compound; space group; system; functional; remark; ionisation energy [eV]
PbCdSTe(11-20); R3m, no. 160; 6.3 Å film; AM05; -; 4.93
silver zirconium chloride Ag2ZrCl6; R-3, no. 148; (0001) surface plane, 5.8 Å film; DFT-r2SCAN; -; 7.12
cobalt phosphoselenide(0 0 1); P2_13, no. 198; 8.3 Å film; DFT (LDA); -; 5.11
LaNbO4; Cmc21; (110) surface, 7.6 Å film; DFT-r2SCAN; -; 6.02
Cd4HgSTe4; R3m; (11-20) surface, 9.0 Å film; DFT (LDA); -; 5.50
LuInO3; Pnma; (100) surface, 11.4 Å film; HISS+SOC; -; 7.36
Cd2Hg2ZnTe5; I-4m2; (100) surface, 6.8 Å film; DFT-PBEsol; -; 4.93
AlAsSiS; -; isolated sheet; DFT-HSE06; doubtful; 6.22
Cd3S2Te; Imm2; (100) surface, 6.4 Å film; EV93; -; 5.32
BaCaC2O6(0 1 0); P2_1/m, no. 11; 10.4 Å film; HISS; -; 7.96
AgHgSI(0 1 0); P2_12_12_1, no. 19; 3.8 Å film; HSEsol; -; 6.42
Ga2Al2NP3; P3m1; (11-20) surface, 5.5 Å film; DFT-HSE06; -; 6.07